Calculated properties

HSE run on PbIn2HgI3Cl in No. 1, P1 order with 40% unlike pairs (remark: doubtful: it includes the strain energy of another functional's geometry) finished: E − E(Cm order, 42% unlike pairs) = 1.692 meV per atom
HSE run on Pb8S5Se3 in No. 12, C2/m order with 46% unlike pairs (remark: doubtful: it includes the strain energy of another functional's geometry) finished: E − E(Cm order, 42% unlike pairs) = -0.842 meV per atom
r²SCAN run on Cd2ZnBe2SSe4 in No. 8, P1 order with 50% unlike pairs finished: E − E(Cm order, 42% unlike pairs) = 5.620 meV per atom
r²SCAN+D3(BJ) run on W2MoSe3STe2 in P1, Cm order with 17% unlike pairs finished: E − E(Cm order, 42% unlike pairs) = -6.643 meV per atom
revPBE0 run on AlGa2B2As5 in No. 8 (remark: doubtful: it includes the strain energy of another functional's geometry) finished: E − E(Cm order, 42% unlike pairs) = -5.006 meV per atom
GGA-PBEsol run on Ga5NPAs3 in No. 1, P1 order with 40% unlike pairs (remark: doubtful: it relaxed to a cell whose proportions differ from the given one's by over 8%) finished: E − E(Cm order, 42% unlike pairs) = 2.782 meV per atom
r²SCAN run on Si3GeC4 in No. 156 finished: E − E(Cm order, 42% unlike pairs) = 4.689 meV per atom
HSEsol run on MgZn3Se4 in Cm, Cm order with 46% unlike pairs (remark: doubtful: it includes the strain energy of another functional's geometry) finished: E − E(Cm order, 42% unlike pairs) = -1.653 meV per atom